Computed values

Au$_{5}$Tl (11$\bar{2}$1) (space group P6/mmm) by r²SCAN -> surface formation energy 0.7 J m⁻²
ZrAuIn (111) (space group F$\bar{4}$3m) by r²SCAN (remark: may be polar) -> surface formation energy 1.5 J m⁻²
CsNa$_{3}$P$_{4}$O$_{12}$·4H$_{2}$O (101) (space group Imm2) by r2SCAN+rVV10 -> surface formation energy 0.4 J m⁻²
Cu$_{3}$AsTe$_{4}$ (211) (space group I$\bar{4}$2m) by r2SCAN+rVV10 -> surface formation energy 0.5 J m⁻²